First-principles data

- HfO2 (space group Pca21), Al on Hf's site next to interstitial H, charge -1, spin 1/2, about C1 symmetry, nucleus: Hf with 7 O at 2.03 to 2.27 Å, 5.91 Å from the atom with the most spin: PBEsol on HSE06 geometries (remark: hardly checked against measurements for such a metal; this charge is never the stable one; the electron may be partly the host's own; the orbital term is left out, and may be large; the isotropic part lacks core polarization) Hf-177 isotropic HFCC 13.6 MHz, ¹⁷⁷Hf anisotropic hyperfine parameter b (A∥ = a + 2b) 0.41 MHz